DFT results

With DFT (r2SCAN), we obtain for hexagonal MoGe2 (P6_222, No. 180) (+1.5% biaxial strain in (0001), no Poisson relaxation) an average nearest-neighbor distance of 2.658 Å, a shortest Mo–neighbor distance in the first coordination shell of 2.658 Å and a longest Mo bond length in the first coordination shell of 2.816 Å.
Calculations on trigonal PS2 (P-3m1, No. 164) (lattice parameters set to AsS2 values) with r2SCAN+D3(BJ) yield an average nearest-neighbor distance of 2.378 Å and an avg. NN distance at the P site (6 neighbors) of 2.378 Å.
Calculations on V5Nb3 (P4/mmm) (on the lattice of V5Mo3) with DFT (r2SCAN) yield an average nearest-neighbor distance of 2.596 Å and an avg. NN distance at the Nb site (8 neighbors) of 2.670 Å.
With DFT (r2SCAN), we obtain for Y3Pd2In3 (P-62m) (-2.4% biaxial strain in the (0001) plane, other dimensions held) an average nearest-neighbor distance of 2.919 Å, a shortest Y–neighbor distance in the first coordination shell of 2.902 Å and a longest Y bond length in the first coordination shell of 2.902 Å.
Calculations on hexagonal Zn4Li6Sr (P-6m2, No. 187) (lattice parameters set to SrMg6Zn4 values) with DFT (r2SCAN) yield an average nearest-neighbor distance of 2.790 Å and an average distance from the Li site to its first coordination shell of 3.062 Å.
Calculations on Li2GeO3 (Cmc21) (on the lattice of Li2SiO3) with DFT (r2SCAN) yield an average nearest-neighbor distance of 1.772 Å and an avg. NN distance at the Ge site (4 neighbors) of 1.757 Å.
With DFT-PBEsol, we obtain for orthorhombic Al5Ag6Ta (Cmmm, No. 65) (lattice parameters set to TaRu6Al5 values) an average nearest-neighbor distance of 2.522 Å and an avg. NN distance at the Ag site (14 neighbors) of 2.782 Å.
With DFT (r2SCAN), we obtain for a sheet of VI3 an average nearest-neighbor distance of 2.761 Å, a geometric thickness (center to center of the outermost atoms) of 3.186 Å, a lattice parameter along the a axis of 7.107 Å and an avg. NN distance at the I site (2 neighbors) of 2.761 Å.
Calculations on monoclinic La6SiC2I6 (C2/m, No. 12) (lattice parameters set to Y6SiC2I6 values) with r2SCAN+D3(BJ) yield an average nearest-neighbor distance of 2.874 Å and an avg. NN distance at the La site (7 neighbors) of 3.073 Å.
Calculations on orthorhombic Ir7Nb5 (Pmm2, No. 25) (ε = +2.4% along [010], all other strain components zero) with DFT (r2SCAN) yield an average nearest-neighbor distance of 2.756 Å, a shortest Ir–neighbor distance in the first coordination shell of 2.734 Å and a longest Ir bond length in the first coordination shell of 2.998 Å.
With DFT (r2SCAN), we obtain for gamma-Ni (ε = +1.5% along [111], all other strain components zero) an average nearest-neighbor distance of 2.459 Å, a shortest Ni–neighbor distance in the first coordination shell of 2.459 Å and a longest Ni bond length in the first coordination shell of 2.484 Å.
Calculations on Ga4AlN2As3 (R3m) (+2% biaxial strain in the (0001) plane, other dimensions held) with DFT (r2SCAN) yield an average nearest-neighbor distance of 2.189 Å, a shortest N–neighbor distance in the first coordination shell of 1.954 Å and a longest N bond length in the first coordination shell of 2.226 Å.
With DFT (r2SCAN), we obtain for MgCu2Zn6 (C2/m) (on the lattice of MgAu2Zn6) an average nearest-neighbor distance of 2.617 Å and an avg. NN distance at the Cu site (11 neighbors) of 2.784 Å.
With DFT (r2SCAN), we obtain for tetragonal Al5Ni4Ta (P4/mmm, No. 123) (+1.5% biaxial strain in (001), no Poisson relaxation) an average nearest-neighbor distance of 2.534 Å, a shortest Ni–neighbor distance in the first coordination shell of 2.489 Å and a longest Ni bond length in the first coordination shell of 2.505 Å.
With DFT-PBEsol, we obtain for orthorhombic In4Ag5 (Immm, No. 71) (lattice parameters set to Ag5Al4 values) an average nearest-neighbor distance of 2.791 Å and an avg. NN distance at the In site (12 neighbors) of 2.843 Å.
With DFT (r2SCAN), we obtain for tetragonal Ni2SrBa3Sb2O12 (P-4m2, No. 115) (lattice parameters set to Ba3SrNi2Bi2O12 values) an average nearest-neighbor distance of 2.183 Å and an avg. NN distance at the Sb site (6 neighbors) of 2.013 Å.
With DFT-PBEsol, we obtain for rhombohedral WV3S6 (R3, No. 146) (lattice parameters set to Nb3WS6 values) an average nearest-neighbor distance of 2.420 Å and an avg. NN distance at the V site (6 neighbors) of 2.435 Å.
Calculations on CdI2-type HfS2 (ε = +2% along [0001], all other strain components zero) with HSE06+D3 yield an average nearest-neighbor distance of 2.533 Å, a shortest S–neighbor distance in the first coordination shell of 2.533 Å and a longest S bond length in the first coordination shell of 2.533 Å.
Calculations on cubic CuBC4N4 (P-43m, No. 215) (+2% biaxial strain in (110), no Poisson relaxation) with hybrid DFT (HSE06) yield an average nearest-neighbor distance of 1.285 Å, a shortest C–neighbor distance in the first coordination shell of 1.153 Å and a longest C bond length in the first coordination shell of 1.154 Å.
Calculations on rhombohedral Cd3Sn2Se3Te2 (R-3m, No. 166) (lattice parameters set to Sn2Ge3Se3Te2 values) with DFT (r2SCAN) yield an average nearest-neighbor distance of 2.939 Å and an avg. NN distance at the Cd site (6 neighbors) of 2.953 Å.
Calculations on tetragonal AlIn3As2Sb2 (P-4m2, No. 115) (ε = +3.6% along [100], all other strain components zero) with DFT (r2SCAN) yield an average nearest-neighbor distance of 2.691 Å, a shortest In–neighbor distance in the first coordination shell of 2.691 Å and a longest In bond length in the first coordination shell of 2.836 Å.
Calculations on orthorhombic Rh5Hf (Cmmm, No. 65) (+1% biaxial strain in (001), no Poisson relaxation) with DFT (r2SCAN) yield an average nearest-neighbor distance of 2.718 Å, a shortest Hf–neighbor distance in the first coordination shell of 2.749 Å and a longest Hf bond length in the first coordination shell of 2.809 Å.
With DFT (r2SCAN), we obtain for CrFeH (Pmma) (+1.5% biaxial strain in the (100) plane, other dimensions held) an average nearest-neighbor distance of 1.824 Å, a shortest Cr–neighbor distance in the first coordination shell of 1.878 Å and a longest Cr bond length in the first coordination shell of 1.878 Å.
With DFT (r2SCAN), we obtain for tetragonal CrNbF6 (P4/mmm, No. 123) (lattice parameters set to NbMoF6 values) an average nearest-neighbor distance of 1.995 Å and an avg. NN distance at the Cr site (6 neighbors) of 2.075 Å.
With DFT (r2SCAN), we obtain for orthorhombic SnGe (Amm2, No. 38) (ε = -1.5% along [100], all other strain components zero) an average nearest-neighbor distance of 2.720 Å, a shortest Sn–neighbor distance in the first coordination shell of 2.744 Å and a longest Sn bond length in the first coordination shell of 3.509 Å.
With DFT (r2SCAN), we obtain for monoclinic TaSrO2 (C2/m, No. 12) (lattice parameters set to CaTaO2 values) an average nearest-neighbor distance of 2.248 Å and an avg. NN distance at the Sr site (6 neighbors) of 2.382 Å.
Calculations on bcc SF6 (at 4 GPa) with HSE06+D3 yield an average nearest-neighbor distance of 1.556 Å, a shortest F–neighbor distance in the first coordination shell of 1.556 Å and a longest F bond length in the first coordination shell of 1.556 Å.
With DFT (r2SCAN), we obtain for cubic ZnPd2Ag (Fm-3m, No. 225) (lattice parameters set to MgPd2Zn values) an average nearest-neighbor distance of 2.671 Å and an avg. NN distance at the Ag site (8 neighbors) of 2.671 Å.
With hybrid DFT (HSE06), we obtain for tetragonal Ac2ZnO4 (I4/mmm, No. 139) (+1% biaxial strain in (001), no Poisson relaxation) an average nearest-neighbor distance of 2.231 Å, a shortest O–neighbor distance in the first coordination shell of 2.000 Å and a longest O bond length in the first coordination shell of 2.448 Å.
With hybrid DFT (HSE06), we obtain for monoclinic CdAuKS2 (P2/c, No. 13) (ε = +1% along [100], all other strain components zero) an average nearest-neighbor distance of 2.559 Å, a shortest S–neighbor distance in the first coordination shell of 2.309 Å and a longest S bond length in the first coordination shell of 2.626 Å.
Calculations on trigonal K6OSe2 (P-3m1, No. 164) (applied [1-100]–[0001] shear of +1.5%) with hybrid DFT (HSE06) yield an average nearest-neighbor distance of 2.754 Å, a shortest K–neighbor distance in the first coordination shell of 2.578 Å and a longest K bond length in the first coordination shell of 2.578 Å.
Calculations on hexagonal InAu2 (P6_3/mmc, No. 194) with DFT (r2SCAN) yield an average nearest-neighbor distance of 2.807 Å, a lattice parameter along the a axis of 4.801 Å, a unit cell dimension c of 5.752 Å and an avg. NN distance at the In site (11 neighbors) of 2.982 Å.